Computed values

## Y$_3$Rh$_2$PdIn$_3$ in P-62m, #189, (10-10)-oriented surface, 12.9-Å-thick slab
WC results
density of states within about 0.2 eV of the Fermi level: 0.723 states/eV per atom

## Ir$_3$Rh in C2/m, #12, neutral Ir on the Rh site, 32 atoms per supercell
hybrid DFT (HSE06) results
density of states within about 0.4 eV of the Fermi level: 0.786 states/eV per atom

## HoSI in Pmmn, sheet, 1 layer
rVV10 results
remark: doubtful: the cells may be in different spin or electronic states, so their differences needn't come from the stated change
cleavage energy: 0.15 J/m²

## Ag$_4$TeO$_4$S in P2$_1$3, #198
DD-RSH-CAM results
calculated widest gap near the Fermi level: 2.375 eV
calculated gap between filled and empty levels: 2.375 eV

## ScBi$_3$S$_6$ in R-3, #148
MACE-MPA-0 (machine-learned potential) results
shear modulus (Hill average): 13.64 GPa
Young's modulus (Hill average): 37.43 GPa
elastic constant C11: 69.78 GPa
elastic constant C12: 35.67 GPa
elastic constant C13: 44.24 GPa
elastic constant C33: 53.86 GPa

## MgCd$_5$S$_2$Te$_4$ in P1, #1, neutral H in an interstitial position, 24 atoms per supercell
LAK results
calculated widest gap near the Fermi level: 0.837 eV
calculated gap between filled and empty levels: 0.000 eV

## Sc3S4 in I4/mmm, neutral Sc vacancy (site 2 of 2), 35-atom cell, Sc-rich
DFT (r2SCAN) results
defect formation energy: 3.21 eV

## BaAg$_2$ZnF$_8$ in P-1, #2, neutral F self-interstitial, 36 atoms per supercell
r2SCAN+rVV10 results
density of states within about 0.4 eV of the Fermi level: 0.383 states/eV per atom